Compound  experimental value  Functional  Remark  Result
Zn₀.₄₃₇₅Cd₀.₃₁₂₅Mg₀.₂₅S₀.₁₂₅Te₀.₈₇₅/AlSb interface grown on GaSb(110)  -  HSE06 + SOC  this method failed a lab check: barrier for electrons  conduction band offset of AlSb with respect to Zn₀.₄₃₇₅Cd₀.₃₁₂₅Mg₀.₂₅S₀.₁₂₅Te₀.₈₇₅ 0.253 eV
KₓNa₁₋ₓNbO₃ (x = 0.5)/NaₓAg₁₋ₓTaO₃ (x = 0.5) interface grown on SrTiO₃(001)  -  a dielectric-dependent hybrid + SOC  this method failed a lab check: barrier for electrons  conduction band offset of Na₀.₅Ag₀.₅TaO₃ with respect to K₀.₅Na₀.₅NbO₃ 0.842 eV
CdS₁₋ₓTeₓ (x = 0.875)/Cd₀.₆₂₅Mg₀.₃₇₅Se₀.₁₂₅Te₀.₈₇₅ interface grown on CdTe(001)  -  HSE06 + SOC  -  conduction band offset of Cd₀.₆₂₅Mg₀.₃₇₅Se₀.₁₂₅Te₀.₈₇₅ with respect to CdS₀.₁₂₅Te₀.₈₇₅ 0.420 eV; valence band offset of CdS₀.₁₂₅Te₀.₈₇₅ with respect to Cd₀.₆₂₅Mg₀.₃₇₅Se₀.₁₂₅Te₀.₈₇₅ 0.204 eV; calculated band gap of CdS₀.₁₂₅Te₀.₈₇₅ 1.099 eV; calculated band gap of Cd₀.₆₂₅Mg₀.₃₇₅Se₀.₁₂₅Te₀.₈₇₅ 1.723 eV
AlSb/ZnTe interface grown on Hg₀.₂₅Cd₀.₇₅Se(110)  -  HSE06 + SOC  this method failed a lab check: barrier for electrons  conduction band offset of ZnTe with respect to AlSb 0.017 eV
SrZrₓSn₁₋ₓO₃ (x = 0.25)/LaGaₓSc₁₋ₓO₃ (x = 0.25) interface grown on LaGa₀.₂₅Sc₀.₇₅O₃(001)  -  a dielectric-dependent hybrid + SOC  this method failed a lab check: barrier for electrons  conduction band offset of LaGa₀.₂₅Sc₀.₇₅O₃ with respect to SrZr₀.₂₅Sn₀.₇₅O₃ 1.495 eV
Si/Si₁₋ₓGeₓ (x = 0.3125) interface grown on Si₀.₇₅Ge₀.₂₅(001)  -  HSE06 + SOC  -  conduction band offset of Si₀.₆₈₇₅Ge₀.₃₁₂₅ with respect to Si 0.252 eV; valence band offset of Si with respect to Si₀.₆₈₇₅Ge₀.₃₁₂₅ -0.204 eV; calculated band gap of Si 0.961 eV; calculated band gap of Si₀.₆₈₇₅Ge₀.₃₁₂₅ 1.009 eV
In0.3125Al0.6875As0.375Sb0.625/Al0.3125Ga0.6875As0.0625Sb0.9375 on InAs(001)  -  HSE06 + SOC  -  conduction band offset of Al₀.₃₁₂₅Ga₀.₆₈₇₅As₀.₀₆₂₅Sb₀.₉₃₇₅ with respect to In₀.₃₁₂₅Al₀.₆₈₇₅As₀.₃₇₅Sb₀.₆₂₅ -0.019 eV; valence band offset of In₀.₃₁₂₅Al₀.₆₈₇₅As₀.₃₇₅Sb₀.₆₂₅ with respect to Al₀.₃₁₂₅Ga₀.₆₈₇₅As₀.₀₆₂₅Sb₀.₉₃₇₅ -0.321 eV; calculated band gap of In₀.₃₁₂₅Al₀.₆₈₇₅As₀.₃₇₅Sb₀.₆₂₅ 1.315 eV; calculated band gap of Al₀.₃₁₂₅Ga₀.₆₈₇₅As₀.₀₆₂₅Sb₀.₉₃₇₅ 0.975 eV
CaZrO₃/BaₓSr₁₋ₓTiO₃ (x = 0.5) interface grown on CaZrO₃(001)  -  a dielectric-dependent hybrid + SOC  this method failed a lab check: barrier for electrons  conduction band offset of Ba₀.₅Sr₀.₅TiO₃ with respect to CaZrO₃ -2.138 eV
GaAs₁₋ₓSbₓ (x = 0.1875)/GaAs₁₋ₓSbₓ (x = 0.5) interface grown on In₀.₃₇₅Ga₀.₆₂₅As(001)  -  HSE06 + SOC  -  conduction band offset of GaAs₀.₅Sb₀.₅ with respect to GaAs₀.₈₁₂₅Sb₀.₁₈₇₅ 0.239 eV; valence band offset of GaAs₀.₈₁₂₅Sb₀.₁₈₇₅ with respect to GaAs₀.₅Sb₀.₅ -0.210 eV; calculated band gap of GaAs₀.₈₁₂₅Sb₀.₁₈₇₅ 0.764 eV; calculated band gap of GaAs₀.₅Sb₀.₅ 0.793 eV
In0.6875Al0.3125P/Al0.125Ga0.875As on In0.875Ga0.125P(001)  -  HSE06 + SOC  -  conduction band offset of Al₀.₁₂₅Ga₀.₈₇₅As with respect to In₀.₆₈₇₅Al₀.₃₁₂₅P -0.374 eV; valence band offset of In₀.₆₈₇₅Al₀.₃₁₂₅P with respect to Al₀.₁₂₅Ga₀.₈₇₅As -0.600 eV; calculated band gap of In₀.₆₈₇₅Al₀.₃₁₂₅P 1.954 eV; calculated band gap of Al₀.₁₂₅Ga₀.₈₇₅As 0.980 eV
KNbO₃/BaₓSr₁₋ₓHfO₃ (x = 0.5) interface grown on BaSn₀.₅Ti₀.₅O₃(001)  -  a dielectric-dependent hybrid + SOC  this method failed a lab check: barrier for electrons  conduction band offset of Ba₀.₅Sr₀.₅HfO₃ with respect to KNbO₃ 2.682 eV
β-(InₓGa₁₋ₓ)₂O₃ (x = 0.125)/β-Ga₂O₃ interface grown on β-In₀.₂₅Ga₁.₇₅O₃(010)  -  a dielectric-dependent hybrid + SOC  -  conduction band offset of β-Ga₂O₃ with respect to β-In₀.₂₅Ga₁.₇₅O₃ 0.180 eV; calculated band gap of β-In₀.₂₅Ga₁.₇₅O₃ 4.747 eV; calculated band gap of β-Ga₂O₃ 4.856 eV
In0.0625Ga0.9375P0.8125Sb0.1875/Al0.4375Ga0.5625As on GaAs0.125P0.875(001)  -  HSE06 + SOC  -  conduction band offset of Al₀.₄₃₇₅Ga₀.₅₆₂₅As with respect to In₀.₀₆₂₅Ga₀.₉₃₇₅P₀.₈₁₂₅Sb₀.₁₈₇₅ 0.001 eV; valence band offset of In₀.₀₆₂₅Ga₀.₉₃₇₅P₀.₈₁₂₅Sb₀.₁₈₇₅ with respect to Al₀.₄₃₇₅Ga₀.₅₆₂₅As 0.168 eV; calculated band gap of In₀.₀₆₂₅Ga₀.₉₃₇₅P₀.₈₁₂₅Sb₀.₁₈₇₅ 1.463 eV; calculated band gap of Al₀.₄₃₇₅Ga₀.₅₆₂₅As 1.632 eV
AlP/GaP interface grown on GaP(110)  the interface of AlP with GaP (zincblende): valence band offset = 0.55 eV (GaP's edge is the higher)  HSE06 + SOC  -  conduction band offset of GaP with respect to AlP 0.610 eV; valence band offset of AlP with respect to GaP -0.584 eV; calculated band gap of AlP 2.193 eV; calculated band gap of GaP 2.218 eV
In0.125Ga0.875Sb/In0.25Ga0.75Sb on In0.25Ga0.75Sb(001)  -  HSE06 + SOC  -  conduction band offset of In₀.₂₅Ga₀.₇₅Sb with respect to In₀.₁₂₅Ga₀.₈₇₅Sb -0.007 eV; valence band offset of In₀.₁₂₅Ga₀.₈₇₅Sb with respect to In₀.₂₅Ga₀.₇₅Sb 0.022 eV; calculated band gap of In₀.₁₂₅Ga₀.₈₇₅Sb 0.305 eV; calculated band gap of In₀.₂₅Ga₀.₇₅Sb 0.320 eV
Si₁₋ₓGeₓ (x = 0.25)/Ge interface grown on Si₀.₇₅Ge₀.₂₅(001)  -  HSE06 + SOC  -  conduction band offset of Ge with respect to Si₀.₇₅Ge₀.₂₅ 0.348 eV; valence band offset of Si₀.₇₅Ge₀.₂₅ with respect to Ge -0.784 eV; calculated band gap of Si₀.₇₅Ge₀.₂₅ 1.020 eV; calculated band gap of Ge 0.583 eV
AlₓGa₁₋ₓSb (x = 0.25)/AlAs₁₋ₓSbₓ (x = 0.6875) interface grown on GaSb(001)  -  HSE06 + SOC  -  conduction band offset of AlAs₀.₃₁₂₅Sb₀.₆₈₇₅ with respect to Al₀.₂₅Ga₀.₇₅Sb 0.061 eV; valence band offset of Al₀.₂₅Ga₀.₇₅Sb with respect to AlAs₀.₃₁₂₅Sb₀.₆₈₇₅ 0.427 eV; calculated band gap of Al₀.₂₅Ga₀.₇₅Sb 0.880 eV; calculated band gap of AlAs₀.₃₁₂₅Sb₀.₆₈₇₅ 1.368 eV
MgS₁₋ₓTeₓ (x = 0.375)/CdₓMg₁₋ₓS (x = 0.8125) interface grown on InP(001)  -  HSE06 + SOC  -  conduction band offset of Cd₀.₈₁₂₅Mg₀.₁₈₇₅S with respect to MgS₀.₆₂₅Te₀.₃₇₅ -1.206 eV; valence band offset of MgS₀.₆₂₅Te₀.₃₇₅ with respect to Cd₀.₈₁₂₅Mg₀.₁₈₇₅S 0.907 eV; calculated band gap of MgS₀.₆₂₅Te₀.₃₇₅ 2.732 eV; calculated band gap of Cd₀.₈₁₂₅Mg₀.₁₈₇₅S 2.433 eV
InₓAl₁₋ₓAs (x = 0.6875)/InₓAl₁₋ₓAs (x = 0.5) interface grown on InP(001)  -  HSE06 + SOC  -  conduction band offset of In₀.₅Al₀.₅As with respect to In₀.₆₈₇₅Al₀.₃₁₂₅As 0.259 eV; valence band offset of In₀.₆₈₇₅Al₀.₃₁₂₅As with respect to In₀.₅Al₀.₅As 0.168 eV; calculated band gap of In₀.₆₈₇₅Al₀.₃₁₂₅As 1.003 eV; calculated band gap of In₀.₅Al₀.₅As 1.429 eV
PbTiO3/CaZrO3 on PbTiO3(001)  -  a dielectric-dependent hybrid + SOC  this method failed a lab check: barrier for electrons  conduction band offset of CaZrO₃ with respect to PbTiO₃ 2.313 eV
InAs₁₋ₓPₓ (x = 0.625)/In₀.₇₅Al₀.₂₅As₀.₄₃₇₅P₀.₅₆₂₅ interface grown on InP(001)  -  HSE06 + SOC  -  conduction band offset of In₀.₇₅Al₀.₂₅As₀.₄₃₇₅P₀.₅₆₂₅ with respect to InAs₀.₃₇₅P₀.₆₂₅ 0.306 eV; valence band offset of InAs₀.₃₇₅P₀.₆₂₅ with respect to In₀.₇₅Al₀.₂₅As₀.₄₃₇₅P₀.₅₆₂₅ 0.154 eV; calculated band gap of InAs₀.₃₇₅P₀.₆₂₅ 0.956 eV; calculated band gap of In₀.₇₅Al₀.₂₅As₀.₄₃₇₅P₀.₅₆₂₅ 1.415 eV
InₓAl₁₋ₓAs (x = 0.5625)/InAs₁₋ₓPₓ (x = 0.9375) interface grown on InP(001)  -  HSE06 + SOC  -  conduction band offset of InAs₀.₀₆₂₅P₀.₉₃₇₅ with respect to In₀.₅₆₂₅Al₀.₄₃₇₅As -0.168 eV; valence band offset of In₀.₅₆₂₅Al₀.₄₃₇₅As with respect to InAs₀.₀₆₂₅P₀.₉₃₇₅ 0.185 eV; calculated band gap of In₀.₅₆₂₅Al₀.₄₃₇₅As 1.293 eV; calculated band gap of InAs₀.₀₆₂₅P₀.₉₃₇₅ 1.309 eV
β-(AlₓGa₁₋ₓ)₂O₃ (x = 0.375)/β-(AlₓGa₁₋ₓ)₂O₃ (x = 0.125) interface grown on β-Al₀.₂₅Ga₁.₇₅O₃(001)  -  a dielectric-dependent hybrid + SOC  -  conduction band offset of β-Al₀.₂₅Ga₁.₇₅O₃ with respect to β-Al₀.₇₅Ga₁.₂₅O₃ -0.448 eV; calculated band gap of β-Al₀.₇₅Ga₁.₂₅O₃ 5.806 eV; calculated band gap of β-Al₀.₂₅Ga₁.₇₅O₃ 5.297 eV
AlAs/GaAs interface grown on GaAs₀.₈₁₂₅P₀.₁₈₇₅(001)  the interface of AlAs with GaAs: valence band offset = 0.535 eV (GaAs's edge is the higher, (001) face); the interface of GaAs with AlAs: conduction band offset = 0.29 eV (AlAs's edge is the higher, 300 K)  HSE06 + SOC  -  conduction band offset of GaAs with respect to AlAs 0.034 eV; valence band offset of AlAs with respect to GaAs -0.596 eV; calculated band gap of AlAs 1.910 eV; calculated band gap of GaAs 1.348 eV